Formula, Space group, Method, Result
As2CrCs2Na, Ibam, r2SCAN+rVV10, atomic volume 30.4 Å³/atom
Ba2CaF12Ni3, R-3m, r2SCAN+U, mean Bader atomic volume of barium 25.2 Å3; mean Bader atomic volume of calcium 12.4 Å3; mean Bader atomic volume of nickel 8.8 Å3; mean Bader atomic volume of fluorine 13.6 Å3
β-RbMnCl3·2H2O, -, HSE06, computed band gap 5.31 eV
CsGeIBr2, P4/mmm, r2SCAN+rVV10, electric field gradient (EFG) Vzz at cesium nuclei 1.32 ×10²¹ V/m²; η of the EFG at Cs 0.00; magnitude of the Cs quadrupole coupling constant 0.109 MHz; Cs NQR frequency ν_NQR (highest line) 0.023 MHz; electric field gradient (EFG) Vzz at germanium nuclei -2.69 ×10²¹ V/m²; η of the EFG at Ge 0.00
BiIRa2, R-3m, r2SCAN+rVV10, electron effective mass in the ab plane 0.41 m_e; electron m* (∥ c) 0.39 m_e
Na2PtTe2, Cmc21, HSE06, computed band gap 1.42 eV
Na2CeCu2Se4, C2/m, r2SCAN shifted to the HSE06 gap, index of refraction at 589 nm almost perpendicular to the ab-plane 2.80; refractive index along the b axis at 589 nm 3.07; refractive index n at 6° from [100] (λ = 589 nm) 3.95
BiPd3, Pmmn, r2SCAN, worst-axis resistivity scaling figure of merit ρ0 × λ 20.1 ×10⁻¹⁶ Ω m²